DFT results

Within PBEsol, La₂NiZn in Fm3̄m is found to have a DOS within ~0.2 eV of EF of 0.928 states/eV per atom, a Fermi velocity averaged over the Fermi surface of 3.822 10⁵ m/s, an isotropic shear modulus μ (Hill approximation) of 15.53 GPa, a Young's modulus (Voigt–Reuss–Hill average) of 42.96 GPa, a stiffness matrix element C11 of 84.64 GPa and a stiffness matrix element C12 of 49.71 GPa.
β-niobium monohydride was studied in SCAN, where its DOS within ~0.2 eV of EF equals 0.255 states/eV per atom and its Fermi velocity averaged over the Fermi surface equals 6.531 10⁵ m/s.
Within optB88-vdW, FePt₃B₂ in Fmm2 (on the lattice of FeNi3B2) is found to have a DOS within ~0.2 eV of EF of 0.510 states/eV per atom, a spin polarization near EF of 5.21 % and a largest local magnetic moment (spin contribution) of 0.718 Bohr magnetons.
Within rVV10, NbPtS₂Se₂ in P3̄m1 is found to have a DOS within ~0.2 eV of EF of 0.524 states/eV per atom, an isotropic shear modulus μ (Hill approximation) of 23.59 GPa, a Young's modulus (Voigt–Reuss–Hill average) of 60.01 GPa, a stiffness matrix element C11 of 127.0 GPa, a stiffness matrix element C12 of 38.86 GPa and a stiffness matrix element C13 of 22.22 GPa.
Within vdW-DF3-opt1, Nb₆AlBi in Pm3̄ (on the lattice of Nb6InBi) is found to have a DOS within ~0.2 eV of EF of 1.344 states/eV per atom.
InScAu₂Si₂ in P6̄m2 was studied in OFR2, where its DOS within ~0.2 eV of EF equals 0.338 states/eV per atom.
Within LDA, SnTi₂Te₆ in C2/m (remark: doubtful) is found to have a DOS within ~0.2 eV of EF of 0.504 states/eV per atom.
RuCuBi₂O₆ in R3 (at 4 GPa) was studied in PBEsol (remark: not the ground state; doubtful), where its DOS within ~0.2 eV of EF equals 0.497 states/eV per atom.
Within r²SCAN, Pt₆AuBi in Fm3̄m is found to have a DOS within ~0.2 eV of EF of 0.817 states/eV per atom.
HfTi₂Sn in Pmmm was studied in rev-vdW-DF2, where its DOS within ~0.2 eV of EF equals 1.133 states/eV per atom and its Fermi velocity averaged over the Fermi surface equals 2.602 10⁵ m/s.
Within HSE06, SiSbTe₃ in P2₁/m (remark: doubtful) is found to have a DOS within ~0.2 eV of EF of 0.379 states/eV per atom.
MgPtPd2 in P4/mmm was studied in rSCAN, where its DOS within ~0.2 eV of EF equals 0.942 states/eV per atom and its Fermi velocity averaged over the Fermi surface equals 3.844 10⁵ m/s.